compound & case & theory & remark & result \\
\hline
interstitial H in amorphous In-Ga-Zn oxide (In:Ga:Zn = 3:1:1) & charge +1, as a hydroxyl whose O is bonded to In at 2.11 Å, In at 2.16 Å, with the next O 1.86 Å from H & r2SCAN & a learned potential made the glass; this method's wavenumbers just missed their lab check & harmonic vibrational frequency of the O-H stretch 3292 1/cm; O–H bond length 0.987 Å; Bader atomic charge of H 0.62 e \\
wurtzite AlN with Zn on 8.33% of the cation sites and Zr on 8.33% of the cation sites & (0001) film at -3% biaxial strain, one quasi-random Al40Zn4Zr4N48 cell & r²SCAN+rVV10 & - & Al effective coordination number 4.0; average first-shell bond length of Al 1.868 Å; Zn effective coordination number 4.0; average first-shell bond length of Zn 2.002 Å; Zr effective coordination number 4.0; average first-shell bond length of Zr 2.031 Å \\